Task: estimate the HSE06 result for the (010) surface of avogadrite (KBF4) (space group Pnma) (8.2 Å film).
Answer: E$_{vac}$ − E$_{VBM}$ 10.39 eV

Task: estimate the LDA result for Ca$_{5}$Ag (space group C2/m).
Answer: DOS within ~0.4 eV of E$_{F}$ 1.120 states/eV per atom

Task: estimate the PBE0 result for a Fe atom occupying a vanadium lattice site in InVO$_{4}$-V (1 out of 4).
Answer: calculated maximum bandgap in the neighbourhood of the Fermi energy 3.245 eV, calculated energy gap between occupied and unoccupied states 3.245 eV, total magnetization of the cell 3 μ_B and maximum local spin moment 2.572 μ_B

Task: estimate the HSE06 result for the (100) surface of Ta8Ni (space group I4/mmm) (9.5 Å film) (remark: doubtful: it includes the strain energy of another functional's geometry).
Answer: surface energy γ 2.98 J m-2

Task: estimate the r²SCAN result for a (010) film of Hf2Co2Zn (about 10 Å thick (on the ordered crystal's own axes), with Fe for the outermost Co) (remark: doubtful).
Answer: work function 4.03 eV

Q: What does HISS give for a neutral Au-on-Ga antisite defect (site 2 of 3) in Ca$_{4}$AuGa$_{3}$ (space group Pmm2) (supercell of 32 atoms)?
A: The DOS within ~0.4 eV of E$_{F}$ is 0.531 states/eV per atom.

Task: estimate the r²SCAN+rVV10 result for a neutral vacancy on the Ru sublattice (next to 1 Ag, 9 Al and 4 Ru) in Ru$_{2}$NiAgAl$_{6}$ (space group Amm2) (supercell of 30 atoms).
Answer: DOS within ~0.4 eV of E$_{F}$ 0.245 states/eV per atom

Q: What does r²SCAN give for a Se atom occupying a Te lattice site in Sc$_{2}$Pd$_{8}$Te (space group P4/mmm) (1 out of 4)?
A: The lattice constant a is 4.028 Å, the length of lattice vector c is 11.24 Å, the ⟨d⟩ from the doped site to its 8 NNs is 2.618 Å and the volumetric strain based on volume per atom is -0.844 %.

Q: What does r²SCAN give for SnSi$_{4}$C$_{2}$Ge$_{3}$ (space group Imm2)?
A: The lattice constant a is 3.530 Å, the b-axis lattice constant is 18.51 Å, the length of lattice vector c is 5.295 Å, the crystallographic density D$_{x}$ is 4.541 g/cm3, the mean nearest-neighbour distance is 2.093 Å and the minimum interatomic distance is 1.899 Å.

Q: What does r²SCAN+D3(BJ)-ATM give for CaPdCd (space group Pnma)?
A: The V/N is 22.0 Å3/atom.

Q: What does HSE06 give for Ga substituting for B in CaPt3B (space group P-6m2) (1 in 6)?
A: The substitutional energy is -0.19 eV.

Q: What does rev-vdW-DF2 give for a free-standing 2D crystal of 1T-HfS$_{2}$ (space group P$\bar{3}$m1) (2L)?
A: The cleaving energy is 0.33 J m-2.

Q: What does SevenNet-l3i5 (machine-learned potential) give for the (110) surface of Be2SeTe (space group I-42d) (9.5 Å film)?
A: The surface energy γ is 0.37 J m-2.

In experiments on HgO (Pnma), the band gap is 1.9 eV (montroydite).
Task: estimate the HSE06 result for montroydite (HgO) (space group Pnma).
Answer: calculated maximum bandgap in the neighbourhood of the Fermi energy 2.385 eV and calculated energy gap between occupied and unoccupied states 2.385 eV

Q: What does rVV10 give for a free-standing 2D crystal of HfPt$_{4}$S$_{4}$Se$_{6}$ (space group Cm) (2L)?
A: The m$_{h}$* (harmonic average over directions) is 0.806 mₑ.

Q: What does optB86b-vdW give for the (110) surface plane of WFe$_{2}$Al (space group P4/mmm) (d$_{slab}$ = 8.1 Å)?
A: The calculated bandgap energy is 0.00 eV.

Q: What does SCAN+rVV10 give for a (001)-oriented film of ScNiAl$_{2}$ (~13 Å thick, outermost Al replaced by Sn)?
A: The work function is 4.65 eV.

Task: estimate the r²SCAN+SOC result for a Sb atom occupying a Te lattice site (site 1 of 3) in Hg$_{6}$SSe$_{2}$Te$_{3}$ (space group P1) (1 out of 9) (remark: doubtful: it includes the strain energy of another functional's geometry).
Answer: substitutional energy 0.87 eV

Task: estimate the HSE06 result for a neutral Zn-on-Cr antisite defect in Zn$_{2}$Cr$_{3}$AlSe$_{8}$ (space group R$\bar{3}$m) (supercell of 28 atoms).
Answer: calculated maximum bandgap in the neighbourhood of the Fermi energy 1.156 eV, calculated energy gap between occupied and unoccupied states 0.000 eV, total magnetization of the cell 14 μ_B and maximum local spin moment 3.162 μ_B

Task: estimate the r²SCAN result for the (001) surface of ScRu4Sn6 (space group I-42m) (14.6 Å film).
Answer: surface energy γ 1.55 J m-2

Q: What does PBEsol give for a Cu atom occupying a Ni lattice site in HfCoNi$_{4}$ (space group F$\bar{4}$3m) (1 out of 16)?
A: The substitutional energy is 0.28 eV.

Q: What does r²SCAN give for neutral N in an interstitial position in Sr$_{2}$TiTaO$_{6}$ (space group Fm$\bar{3}$m) (supercell of 30 atoms)?
A: The DOS within ~0.4 eV of E$_{F}$ is 0.312 states/eV per atom.

Task: estimate the PBEsol result for the (010) surface plane of RhPd$_{5}$ (space group Cmmm) (d$_{slab}$ = 11.6 Å).
Answer: work function 5.18 eV

Task: estimate the r²SCAN result for a neutral Al-on-Ag antisite defect (12-fold site) in Ag$_{2}$Al (space group P$\bar{6}$2m) (supercell of 27 atoms).
Answer: average outward displacement of the defect's nearest neighbors -0.009 Å and displacement d$_{max}$ of the most displaced host atom 0.059 Å